Compound  Symmetry  Functional  Remark  Result
CaMg$_{2}$Au$_{2}$Al$_{2}$  R-3m  DFT (r2SCAN)  metallic, and in good metals electrons carry most of the heat  Pugh's ductility index (B/G) 1.72; longitudinal elastic wave velocity (v$_{l}$) 4.29 km/s; transverse acoustic velocity 2.45 km/s; Debye velocity 2.73 km/s; θ$_{Debye}$ 296 K; κ$_{min}$ 0.68 W m⁻¹ K⁻¹
Sr2CoCuN  P4/mmm  DFT (r2SCAN)  -  real permittivity ε′ at 633 nm 2.0; optical dielectric constant (imaginary part, 633 nm) 12
PrCuPb  P6$_{3}$/mmc  DFT (r2SCAN)  metallic, and in good metals electrons carry most of the heat  Pugh's ductility index (B/G) 1.64; longitudinal elastic wave velocity (v$_{l}$) 3.71 km/s; transverse acoustic velocity 2.15 km/s; Debye velocity 2.39 km/s; θ$_{Debye}$ 243 K; κ$_{min}$ 0.52 W m⁻¹ K⁻¹
HfCoSi3  Cmmm  DFT (r2SCAN)  -  nearest-neighbour Co–Si distance 2.13 angstrom; nearest-neighbour Hf–Si distance 2.84 angstrom
Ag$_{2}$HgAuCl$_{6}$  P1  hybrid DFT (HSE06)  -  largest sphere-integrated Au moment magnitude 0.45 μ_B; largest sphere-integrated Cl moment magnitude 0.11 μ_B
Cu$_{4}$AuGa$_{2}$  Immm  DFT (r2SCAN)  -  ħω_p (intraband, unscreened) 7.69 eV; minimum unscreened plasma energy over polarizations 6.71 eV; position of the lowest plasmon resonance 13.61 eV; plasmonic figure of merit −ε′/ε″ at 633 nm 0.98; α$_{s}$ (opaque sample) 24 %; VLT (10 nm film) 28 %
Ni$_{2}$RhIr$_{2}$  C2/m  DFT (r2SCAN)  -  Bader partial charge averaged over Ni sites 0.24 e; Bader partial charge averaged over Rh sites -0.01 e; Bader partial charge averaged over Ir sites -0.23 e
Sr$_{4}$FeSbO$_{8}$  Cmmm  r2SCAN+U shifted to the HSE06 gap  -  static refractive index n(0) 1.91; high-frequency dielectric constant ε$_{∞}$ 3.66; real refractive index (589 nm) 1.96; static electronic birefringence 0.042; optical birefringence at 589 nm 0.049; ν$_{d}$ 30